- Ru_Sc substitution at the Σ5 (210)[001] STGB in Cu3Au-type Al<sub>3</sub>Sc, 0.89 at/nm² of solute: r2SCAN meta-GGA closest Ru-Al approach 2.49 angstrom, expansion normal to the boundary relative to the clean boundary 0.01 angstrom
- AlRu [No. 221], stretched along [110], otherwise unconstrained: r2SCAN meta-GGA (remark: run without spin, though a magnetic state lies lower at the highest stress; past the first instability in r2SCAN) min. Ru-Al distance at max. stress (neighbors defined at zero strain) 2.48 angstrom, max. Ru-Al interatomic distance at max. stress (zero-strain neighbor list) 3.05 angstrom, min. Ru-Ru distance at max. stress (neighbors defined at zero strain) 2.87 angstrom, length of the longest original Ru–Ru bond at the stress maximum 3.37 angstrom, min. Al-Al distance at max. stress (neighbors defined at zero strain) 2.87 angstrom, length of the longest original Al–Al bond at the stress maximum 3.37 angstrom